DFT results

HSE06 predicts that the (11-20) surface plane of rhombohedral YScO2 (space group R-3m) (t_film = 10.6 Å) has a computed band gap of 0.0 eV. vdW-DF3-opt1 gives the (110) surface plane of cubic WRu2Zn (space group Fm-3m) (t_film = 8.6 Å) a computed band gap of 0.0 eV. LDA predicts that the (001) surface plane of monoclinic LaBiO4 (space group C2/c) (t_film = 10.3 Å) has a computed band gap of 0.9 eV. HSE06 predicts that the (10-10) surface plane of trigonal SrSiV2O8 (space group P-3) (t_film = 4.6 Å) has a computed band gap of 3.7 eV. r2SCAN+rVV10 gives a sheet of orthorhombic TaNi2Te2 (space group Pnma) (2-layer-thick film) a computed band gap of 0.0 eV. r2SCAN gives the (010) surface plane of orthorhombic FeCo5Al6 (space group Cmmm) (t_film = 6.0 Å) a computed band gap of 0.0 eV. HSE06 predicts that the (010) surface plane of orthorhombic MnCoB2 (space group Pmc21) (t_film = 7.9 Å) has a computed band gap of 0.0 eV. optB86b-vdW predicts that the (010) surface plane of orthorhombic RuCrO4 (space group Cmmm) (t_film = 9.6 Å) (remark: doubtful) has a computed band gap of 0.0 eV. HSE06 predicts that Cr3Pt5 (space group Cmmm) has a computed band gap of 0.0 eV. HSE06 gives monoclinic Ge4SeTe2S (space group Cm) (remark: doubtful) a computed band gap of 0.6 eV. HSE06 gives the (100) surface plane of tetragonal Hf5N4 (space group I4/m) (t_film = 10.6 Å) a computed band gap of 0.0 eV. MGGAC predicts that La2Ni2Au (space group Cmmm) has a computed band gap of 0.0 eV. HSE06 predicts that the (110) surface plane of pyrite-type palladium pernitride (t_film = 3.4 Å) has a computed band gap of 0.3 eV. PBEsol gives triclinic HfZr2TiMo2O12 (space group P1) a computed band gap of 0.0 eV. LDA predicts that the (100) surface plane of tetragonal KAuTe2 (space group P4/mbm) (t_film = 4.0 Å) has a computed band gap of 0.8 eV. r2SCAN gives the (101) surface plane of tetragonal BaTiPt (space group P4/nmm) (t_film = 11.6 Å) a computed band gap of 0.0 eV. HSE06 predicts that monoclinic ferrous pyrophosphate (space group P21/c) has a computed band gap of 4.0 eV. WC gives tetragonal PdAu8 (space group I4/mmm) a computed band gap of 0.0 eV. optPBE-vdW predicts that the (100) surface plane of tetragonal La2YSb2 (space group P4/mbm) (t_film = 12.5 Å) has a computed band gap of 0.0 eV. HISS gives tetragonal Cs2InCrI5Cl (space group I4mm) (remark: not the ground state) a computed band gap of 1.3 eV. PBEsol predicts that hexagonal TaVGe (space group P-62m) has a computed band gap of 0.0 eV. HISS predicts that the (100) surface plane of orthorhombic Nb3MoCN2 (space group Immm) (t_film = 4.4 Å) has a computed band gap of 0.0 eV. HSE06 gives the (11-20) surface of CoCuSn4 (space group R-3m) (8.8 Å film) a computed band gap of 0.0 eV. vdW-DF-cx gives the (110) surface plane of tetragonal Sn2HgS3 (space group I4/mmm) (t_film = 11.5 Å) a computed band gap of 0.4 eV. HSE06 predicts that the (001) surface plane of monoclinic Fe2Pd8Au (space group C2/m) (t_film = 11.8 Å) has a computed band gap of 0.0 eV. SCAN+rVV10 predicts that monoclinic SrCaCo4GaB3 (space group C2) has a computed band gap of 0.0 eV. HSE12 gives monoclinic GeAs2Te4 (space group C2/m) a computed band gap of 0.6 eV. PBEsol predicts that a (11-20) film of BaMoF6 (~11 Å thick, indexed on the ordered crystal's axes, outermost F replaced by H) has a computed band gap of 0.0 eV. r2SCAN+SOC gives monoclinic Ba3Pd2Cu2 (space group C2/m) a computed band gap of 0.0 eV. r2SCAN predicts that the (11-20) surface plane of rhombohedral Au2SbTe (space group R-3m) (t_film = 8.1 Å) has a computed band gap of 0.0 eV. PBEsol gives the (11-20) surface of CdZn2Se2Te (space group P3m1) (8.4 Å film) a computed band gap of 1.6 eV. HSE06 gives monoclinic calcium metaniobate (space group C2/m) a computed band gap of 5.4 eV.